Calculated properties

When the Si/Ti-terminated (210) face of TiSi with one hafnium atom substituted at a top-layer silicon site (b < c < a setting) is calculated with rev-vdW-DF2, the vertical offset of Hf above the highest atoms of the clean substrate is 0.60 Å, the off-centre displacement of the hafnium atom is 0.60 Å, the shortest Hf–Si distance is 2.60 Å, the shortest Hf–Ti distance is 2.74 Å, the Hf Bader charge is -0.11 e and the maximum atomic displacement d_max in the host is 0.19 Å.